DFT results

- reconstructed amorphous SiO$_2$ with free OH after addition of HCl at 4.1 per nm², recoil ejection of SiCl2 from the surface, SiCl$_2$ launched as a whole with 32.21 eV along the outward normal, its Si having 2 bonds to surface O and lying 1.29 Å below the outermost atom, 1.45 nm² surface cell, T = 0 K, single trajectory: r2SCAN molecular dynamics (remark: a learned potential made the glass) surface-normal KE of SiCl$_2$ at 6.83 fs 29.38 eV, surface-normal KE of SiCl$_2$ at 13.76 fs 24.90 eV, surface-normal KE of SiCl$_2$ at 20.9 fs 20.76 eV, surface-normal KE of SiCl$_2$ at 29.68 fs 17.61 eV, surface-normal KE of SiCl$_2$ at 37.76 fs 15.98 eV, surface-normal KE of SiCl$_2$ at 47.78 fs 14.84 eV